{"formula": "bare NiAl(110)", "case": "reaction [C6H6N]* + HfCl4 → Cl* + [C6H6N]HfCl3 at a full inhibitor layer of aniline (bound by aniline → C6H6N* + ½ H2; 4.3 per nm²), less one molecule per cell,, 0.92 nm² cell, gas at 10 Pa", "xc": "transition-state theory on r²SCAN+rVV10", "remark": "not checked against measurements; with estimated vibrations", "Ea,des of the gaseous product at 250 °C (Arrhenius) [eV]": 0.98, "log₁₀ of the Arrhenius prefactor for desorption of the gaseous reaction product, in s⁻¹, at 250 °C": 17.8, "log10 k in s⁻¹ for the product desorption step at 250 °C": 8.4}
{"formula": "β-Si₃N₄(0001) with mixed OH/NH termination (6.0 and 6.0 groups per nm², respectively)", "case": "reaction O-H* + HfCl4 → O-HfCl3* + HCl, cell footprint 1.50 nm², gas pressure set to 10 Pa", "xc": "transition-state theory on HSE06-D3(BJ)//r²SCAN+rVV10", "remark": "not checked against measurements; the slab has a lower form", "Ea,des of the gaseous product at 250 °C (Arrhenius) [eV]": 0.32, "log10 k in s⁻¹ for the product desorption step at 250 °C": 11.6}